When the recoil ejection of H from the surface of (100) silicon substrate, originally bare with buckled dimers in a p(2×2) pattern, that has taken up 3.4 × 10¹⁴ HCl/cm² (H atom 0.52 Å below the topmost atom, with 1 H-Si bond to the surface, 3.722 eV recoil along the outward surface normal, 1.18 nm² cell, 0 K, single trajectory) is calculated with r2SCAN molecular dynamics, the instantaneous restoring force experienced by H at time 2.13 fs is 2.96 eV/Å, the instantaneous restoring force experienced by H at time 4.94 fs is 2.46 eV/Å, the instantaneous restoring force experienced by H at time 9.17 fs is 0.80 eV/Å and the instantaneous restoring force experienced by H at time 15.22 fs is 0.31 eV/Å.